Calculated properties

- tetragonal Al$_{2}$AgMn (#123), (110) surface plane, 3.9-Å-thick slab: GGA-PBEsol work function φ 4.46 eV
- tetragonal GaNiZr$_{4}$ (#124): MACE-MPA-0 (machine-learned potential) modulus of rigidity (Hill average) 35.01 GPa, Young's modulus E in the Hill approximation 94.79 GPa, elastic modulus C$_{11}$ 156.7 GPa, elastic modulus C$_{12}$ 100.6 GPa, elastic modulus C$_{13}$ 78.75 GPa, elastic modulus C$_{33}$ 146.5 GPa
- tetragonal NiZrSi (#129): r²SCAN length of lattice vector a 3.768 Å, lattice parameter c 6.376 Å
- AlTi$_{2}$C MAX phase (#194), substitutional Mn impurity at the Al site, doped with 25% manganese: N12 density of states within about 0.4 eV of the Fermi energy 0.539 states/eV per atom, spin polarization around the Fermi energy -4.57 %, total magnetic moment per cell 2.428 μ_B, max. atomic spin moment m$_{s}$ 2.757 μ_B
- Hf3Te (I-4): SevenNet-l3i5 (machine-learned potential) average volume per atom 22.2 Å³ per atom
- trigonal In$_{3}$CuNi (#156), neutral Cu on the Ni site, simulation box of 30 atoms: PBEsol+DMFT largest lasting magnetic moment of any d shell in the paramagnetic regime 0.037 μ_B, largest unscreened (instantaneous) d-shell local moment 0.937 μ_B
- In$_{2}$TeS, atomically thin sheet: HSE12 (remark: doubtful) conduction band minimum below the vacuum level 4.37 eV
- tetragonal Al$_{4}$CoFe$_{2}$ (#139), neutral interstitial Al, simulation box of 28 atoms: HSE (remark: doubtful: the average over energy may be far from the value at the Fermi level itself, and can even change the other way) density of states within about 0.4 eV of the Fermi energy 0.236 states/eV per atom
- monoclinic NiCl$_{2}$ (#14): PBEsol+DMFT largest lasting magnetic moment of any d shell in the paramagnetic regime 1.832 μ_B, largest unscreened (instantaneous) d-shell local moment 1.876 μ_B
- tetragonal RuCrNb$_{2}$ (#123), (110) surface plane, 8.7-Å-thick slab: MACE-MPA-0 (machine-learned potential) γ$_{surf}$ 2.06 J m⁻²
- orthorhombic NiZnMg$_{2}$O$_{4}$ (#65): DFT-LDA (remark: not the ground state; doubtful: it includes the strain energy of another functional's geometry) alloy formation enthalpy from the Cmmm parent compounds Mg$_{3}$NiO$_{4}$ and Zn$_{3}$NiO$_{4}$ -20.13 meV atom⁻¹
- orthorhombic AlAg$_{2}$Sc$_{2}$ (#65): OFR2 (remark: doubtful: it includes the strain energy of another functional's geometry) E$_{f}$ -0.30 eV atom⁻¹
- cubic InZnScY (#216), (110) surface plane, 5.0-Å-thick slab: MS1 (remark: doubtful: it includes the strain energy of another functional's geometry) γ$_{surf}$ 1.10 J m⁻²
- orthorhombic Na$_{2}$KP (#59), (010) surface plane, 9.6-Å-thick slab: r²SCAN conduction band minimum below the vacuum level 1.89 eV
- tetragonal AlCuSe$_{2}$ (#84), (101) surface plane, 12.5-Å-thick slab: HSE12 valence band maximum below the vacuum level 6.78 eV
- orthorhombic Fe$_{5}$B$_{2}$ (#65), (100) surface plane, 7.2-Å-thick slab: GGA-PBEsol magnetization M 1.48 μB/atom